## a 6-layer stack of WS2 in AbA BcB AbA BcB CaC BcB stacking, sites lettered from the bottom, anions in capitals
r²SCAN+rVV10 results
remark: not checked against measurements
valence band maximum at the Γ point with respect to the top-surface vacuum level: -5.305 eV
contribution of layer 1 from the bottom to the valence band maximum: 1 %
contribution of layer 2 from the bottom to the valence band maximum: 8 %
contribution of layer 3 from the bottom to the valence band maximum: 18 %
contribution of layer 4 from the bottom to the valence band maximum: 33 %
contribution of layer 5 from the bottom to the valence band maximum: 32 %

## an antiparallel bilayer of CdI2 in AbC AcB stacking, sites lettered from the bottom, anions in capitals
r²SCAN+rVV10 results
remark: not checked against measurements
E$_{VBM}$ − E$_{vac}$(top) at 0.18 of the way from Γ to M: -6.588 eV
contribution of layer 1 from the bottom to the valence band maximum: 52 %
contribution of layer 2 from the bottom to the valence band maximum: 48 %
conduction band minimum at M relative to the top vacuum level: -3.827 eV
CBM weight on layer 1 from the bottom: 41 %
CBM weight on layer 2 from the bottom: 59 %

## vdW bilayer of In$_{2}$S$_{3}$ with α-In$_{2}$Se$_{3}$-type layers stacked AcBbA BcCaB and their four-coordinate sides in contact, 8 GPa pressure applied perpendicular to the layers, first letter is the lowest site, anion sites in capitals
optB86b-vdW results
remark: not checked against measurements; a layer's own planes slip at some shifts, so it may keep its form only by symmetry
VBM energy with the top-side vacuum level set to zero: -7.215 eV
CBM energy referenced to the top-surface vacuum level: -6.223 eV

## a parallel bilayer of MgBr2 on ZrSe2 in AbC AbC stacking, sites lettered from the bottom, anions in capitals, strained to a common lattice
optB86b-vdW results
remark: not checked against measurements
VBM energy with the top-side vacuum level set to zero: -5.623 eV
CBM energy referenced to the top-surface vacuum level: -5.145 eV